Computed values

Calculations on V at the Σ11 (332)[1-10] symmetric tilt grain boundary in bcc Mo (one solute atom per 0.93 nm²) with r²SCAN (remark: only its sign was checked against measurements) yield a ΔW_sep per solute atom (Rice-Wang), solute at the most stable site of either fracture surface, negative for embrittlement of -0.19 eV and a solute-induced change in work of separation, with the solute at its most stable site on either fracture surface of -0.03 J/m².

With RPBE, we obtain for Si at the coincidence-site interface formed by joining Ir(111) to Ti(0001) (area per solute 1.02 nm², surface cell ratio 16:13, relative rotation 13.9°, residual Ti strain 2.7% / 2.7%) (remark: the same calculation in r2SCAN missed its lab check; an idealized interface, with no sites tried inside the Ti; the interface's composition is only metastable; a lower structure may exist; the conductor would break within itself first) a ΔW_sep per solute atom (Rice-Wang), solute on the Ir fracture surface, negative for embrittlement of -0.65 eV.